Calculated properties

DFT (PBEsol) predicts that a platinum atom occupying a palladium lattice site (PtPd) (next to 6 Cu and 6 Pd) in rhombohedral Pd6Ag2Cu3 (R-3m) (x_Pt = 5.56%) has a density of states within about 0.4 eV of the Fermi energy of 0.767 states/eV per atom.
AM05 gives a neutral Ag-on-Au antisite in AuAgIn (I4mm) (27-atom cell) a density of states within about 0.4 eV of the Fermi energy of 0.327 states/eV per atom.
r2SCAN meta-GGA predicts that an oxygen atom occupying a nitrogen lattice site (ON) (site 3 of 3) in monoclinic Ga2NAs (Pm) (on 1 of 6 sublattice sites) has a density of states within about 0.4 eV of the Fermi energy of 0.136 states/eV per atom.
DFT-LDA gives a neutral In vacancy in Ti4InSbN2 (P-6m2) (32-atom cell) a density of states within about 0.4 eV of the Fermi energy of 0.628 states/eV per atom.
TM predicts that a sulfur atom occupying a carbon lattice site (SC) (next to 2 Ge and 2 Si) in monoclinic Ge3Si7C2 (Cm) (on 1 of 6 sublattice sites) has a density of states within about 0.4 eV of the Fermi energy of 0.125 states/eV per atom.
MS-PBEl predicts that hexagonal TaB2 has a density of states within about 0.4 eV of the Fermi energy of 0.318 states/eV per atom.
r2SCAN+rVV10 predicts that rhombohedral Fe2O3 (R-3c) has a density of states within about 0.4 eV of the Fermi energy of 0.177 states/eV per atom, a spin polarization around the Fermi energy of -23.33 % and a maximum site-projected spin moment of 4.071 μ_B. In experiments on it, the ordered moment is 5 μB (α, corundum, for Fe, approximate, neutron diffraction).
DFT-LDA gives an arsenic atom occupying a molybdenum lattice site (AsMo) in trigonal MoP (P3m1) (on 1 of 18 sublattice sites) a density of states within about 0.4 eV of the Fermi energy of 0.426 states/eV per atom.
r2SCAN+rVV10 gives a manganese atom occupying a molybdenum lattice site (MnMo) in cubic Nb3Mo (Fm-3m) (on 1 of 8 sublattice sites) a density of states within about 0.4 eV of the Fermi energy of 1.032 states/eV per atom.
HSE06 hybrid DFT predicts that hexagonal Ba3FeN3 (P63/m) has a density of states within about 0.4 eV of the Fermi energy of 0.097 states/eV per atom and a maximum site-projected spin moment of 1.834 μ_B.
BEEF-vdW gives neutral hydrogen at an interstitial site (H_i) in tetragonal Nb2Mo3 (P4/mmm) (40 atoms/cell) a density of states within about 0.4 eV of the Fermi energy of 0.598 states/eV per atom.
r2SCAN+SOC gives a neutral tellurium vacancy (VTe) in tetragonal Ti2Te (I4/mmm) (27 atoms/cell) a density of states within about 0.4 eV of the Fermi energy of 1.013 states/eV per atom.
DFT (PBEsol) predicts that hexagonal TaNbInC (P-6m2) has a density of states within about 0.4 eV of the Fermi energy of 0.415 states/eV per atom.
DFT-LDA gives hexagonal ScAgGa (P-6m2) a density of states within about 0.4 eV of the Fermi energy of 0.668 states/eV per atom.
HSE06 hybrid DFT gives neutral tin on the gold site (SnAu) in orthorhombic AuSn4Sb3 (Pmn21) (32 atoms/cell) a density of states within about 0.4 eV of the Fermi energy of 0.225 states/eV per atom.
DFT (PBEsol) gives tetragonal Zn2Ga (I4/mmm) a density of states within about 0.4 eV of the Fermi energy of 0.272 states/eV per atom.
r2SCAN meta-GGA gives an yttrium atom occupying a hafnium lattice site (YHf) in hexagonal Hf2Cr3Si (P63/mmc) (x_Y = 8.33%) a density of states within about 0.4 eV of the Fermi energy of 0.904 states/eV per atom.
DFT (PBEsol) predicts that monoclinic Sr2Cu7AgAs4 (Cc) (dopants far apart) has a density of states within about 0.4 eV of the Fermi energy of 0.250 states/eV per atom and an E_int of the pair (< 0 for attraction) of 0.034 eV.
optB86b-vdW gives monoclinic Co3Ni5Ge8 (Pm) a density of states within about 0.4 eV of the Fermi energy of 0.412 states/eV per atom.
HISS gives a neutral rhodium vacancy (VRh) in cubic MgRhPdGa (F-43m) (32 atoms/cell) a density of states within about 0.4 eV of the Fermi energy of 0.283 states/eV per atom.
SCAN predicts that tetragonal ZrTi3Ru2 (P4/mmm) has a density of states within about 0.4 eV of the Fermi energy of 0.719 states/eV per atom.
HSE06 hybrid DFT gives a sulfur atom occupying a selenium lattice site (SSe) in cubic In3Se4 (P-43m) (on 1 of 16 sublattice sites) a density of states within about 0.4 eV of the Fermi energy of 0.293 states/eV per atom.
OFR2 predicts that monoclinic Hf4Ni3Au (Pm) has a density of states within about 0.4 eV of the Fermi energy of 0.696 states/eV per atom.
r2SCAN meta-GGA predicts that tetragonal Fe3PtAl4 (P4/mmm) (remark: doubtful) has a density of states within about 0.4 eV of the Fermi energy of 0.500 states/eV per atom, a spin polarization around the Fermi energy of -35.84 % and a maximum site-projected spin moment of 2.377 μ_B.